the (110) tetragonal Ga5VTi4 surface (space group P4/mmm) (film 3.9 angstroms in thickness) was studied in r²SCAN, where its WF equals 3.87 eV. The (100) surface of BaAg2In2 (space group P4/nmm) (7.2 Å film) was studied in PBEsol (remark: doubtful: the cells may differ in a second way, such as a distortion that only some of them made, so their differences needn't come from the stated change), where its WF equals 3.32 eV. Within PBEsol, the (010) monoclinic ordered Mg0.25Zn0.75O surface (space group P21/m) (film 4.5 angstroms in thickness) is found to have a WF of 4.67 eV. the (10-10) hexagonal Ga3RhSc2 surface (space group P63/mmc) (film 13.6 angstroms in thickness) was studied in HSE12s, where its WF equals 3.53 eV. the (110) cubic CuAu surface (space group Pm-3m) (film 8.6 angstroms in thickness) was studied in LDA, where its WF equals 5.32 eV. Within r2SCAN+D3(BJ)-ATM, the (0001) hexagonal Zn3Mg4 surface (space group P63/m) (film 9.2 angstroms in thickness) is found to have a WF of 3.89 eV. Within HSE06, the (10-10) rhombohedral Pt5W surface (space group R32) (film 4.2 angstroms in thickness) is found to have a WF of 5.15 eV. the (111) cubic In2Rh surface (space group Fm-3m) (film 3.6 angstroms in thickness) was studied in LDA, where its WF equals 4.49 eV. Within HSE06, the (110) cubic InPdRhY surface (space group F-43m) (film 7.0 angstroms in thickness) is found to have a WF of 3.63 eV. Within PBEsol, a (100)-oriented slab of RhY2Si2 (~13 Å thick, indexed on the ordered crystal's axes, outermost Y replaced by La) is found to have a WF of 2.92 eV. Within PBEsol, the (101) tetragonal Sc2Sb surface (space group P4/nmm) (film 11.0 angstroms in thickness) is found to have a WF of 2.83 eV. Within OFR2, the (11-20) hexagonal InAuZr surface (space group P63/mmc) (film 9.6 angstroms in thickness) is found to have a WF of 4.18 eV. As substituting for Se (As_Se) (next to 3 Al) in a sheet of AlInSe3 (8.33% As doping) was studied in PBEsol (remark: doubtful), where its WF equals 6.14 eV. the (001) monoclinic BiSnAu2In surface (space group C2/m) (film 8.1 angstroms in thickness) was studied in r2SCAN+rVV10, where its WF equals 4.18 eV. Within r²SCAN, the (100) surface of LaAu3Al3 (space group Pmmn) (8.8 Å film) is found to have a WF of 4.06 eV. Within HSE12s, the (101) tetragonal GaNi2Ti2 surface (space group P4/mbm) (film 9.6 angstroms in thickness) is found to have a WF of 3.60 eV.